Simulation summary

Compound & Space group & Case & Functional & Result \\
\hline
MnFe₂Ni₉ & P-3m1 & (0001)-plane biaxial strain: -3% & PBE & DOS near EF (about ±0.4 eV) 0.808 states/eV per atom; spin polarization near the Fermi level -30.82 %; largest on-site spin moment 3.013 μB \\
GaTe (gallium telluride) & - & freestanding sheet & PBEsol & lattice constant a 4.065 angstrom; unit-cell parameter b 23.46 angstrom; avg. NN distance rNN 2.545 angstrom; out-of-plane distance between the outermost atoms 5.455 angstrom; minimum first-shell distance around Ga 2.433 angstrom; first-shell Ga bond distance (max.) 2.679 angstrom \\
Pb₂HfRuO₆ & C2/m & - & PW91 & calculated bandgap 0.00 eV \\
gamma′-Ni3Al & Pm-3m & - & EAM (force field) & cell volume per atom 12.1 Å³ per atom \\
Fe₈Co₅Pd₃ & Cmm2 & (001)-plane biaxial strain: -3% & PBE & DOS near EF (about ±0.4 eV) 0.839 states/eV per atom; spin polarization near the Fermi level -56.73 %; largest on-site spin moment 2.821 μB; strain energy 20.14 meV per atom; average in-plane stress (tensile positive) -8.346 GPa \\
CoPdCu & P-3m1 & (0001)-plane biaxial strain: -0.75% & WC & calculated bandgap 0.00 eV \\
SrPbTi₂S₆ & P4/mmm & - & PET-MAD-S 1.6 (machine-learned potential) & E_f -1.41 eV/atom \\
Ag₆InSn & P4/mmm & - & MACE-MPA-0 (machine-learned potential) & E_f -0.03 eV/atom \\
W₇Co & Im-3m & - & PBEsol & E_f 0.12 eV/atom \\
GeSi2 & Imma & at 3 GPa & LDA & calculated bandgap 0.31 eV \\
CuInP₂Se₆ (CIPSe) & P-31c & (0001)-plane biaxial strain: -0.75% & SevenNet-0+D3(BJ) (machine-learned potential) & cell volume per atom 22.3 Å³ per atom \\
Pt4S3Se5 & P3m1 & -1.2% biaxial strain in the (0001) plane & r²SCAN+D3(BJ) & lattice constant a 3.613 angstrom; cell parameter along the c axis 21.45 angstrom; ρ 8.707 g/cm³; avg. NN distance rNN 2.454 angstrom; minimum first-shell distance around Se 2.482 angstrom; first-shell Se bond distance (max.) 2.492 angstrom \\